Formula; Space group; experiment; Method; Calculated electronic band gap [eV]
BeCeCsS4; P21/m; -; r2SCAN+rVV10; 0.00
VLiCs2I6; C2/m; -; DFT-HSE06; 1.85
RbCsF3; Cm; -; DFT-HSE06; 3.23
Mo3GaS6; Imm2; -; DFT-r2SCAN; 1.07
Ni2RuS4; Imma; -; DFT-r2SCAN; 0.00
Fe2CuKCl8; P-3; -; DFT-HSE06; 1.92
PtNi3Cr; C2/m; -; DFT-r2SCAN; 0.00
ScAgI4; P2/m; -; DFT-HSE06; 1.86
Al4CuPtSc2; Amm2; -; DFT-r2SCAN; 0.00
ScLuRb2S4; P-3m1; -; DFT-HSE06; 2.97
USc6O12; R-3; -; DFT-HSE06; 3.92
PaNa3S4; P2/c; -; DFT-r2SCAN; 2.12
Cu2AsPO7; Cm; -; DFT-r2SCAN; 1.46
LiTlTe2; I-42d; -; DFT-HSE06; 1.43
chalcopyrite ZnGeAs2; -; band gap 1.15 eV (chalcopyrite, at Γ); DFT-HSE06; 1.04
RuV3Nb2; R-3m; -; DFT-r2SCAN; 0.00
AlFeCa2O5; Pnma; -; r2SCAN+U; 2.51
FeGdRbO3; P21/m; -; r2SCAN+U; 1.97
V6O7F5; P1; -; DFT-HSE06; 1.07
AuNa2KS2; Pnnm; -; DFT-HSE06; 3.66
AlGa2LaS6; C2/c; -; DFT-r2SCAN; 2.57
PtV2Te6; C2/m; -; DFT-HSE06; 0.00
PdY3Si3; Imm2; -; DFT-r2SCAN; 0.00
UCs2Br2F4; Immm; -; r2SCAN+U; 2.37
Bi2Ag3K2Rb; R-3m; -; DFT-HSE06; 1.47
ScCd2CsBr8; C2/m; -; r2SCAN+rVV10; 2.58
MnCs2GeCl6; Fm-3m; -; r2SCAN+U+rVV10; 2.88
K3La3PtO8; R-3m; -; DFT-HSE06; 3.11
Ti5Mn3; P4/mmm; -; DFT-r2SCAN; 0.00
zinc-blende BeO; -; BeO (P63mc): band gap 10.4 eV; GW (G0W0@r2SCAN); 10.19
Ta3B2S; P63/mmc; -; DFT-r2SCAN; 0.00
SnGaIn6; P-1; -; DFT-r2SCAN; 0.00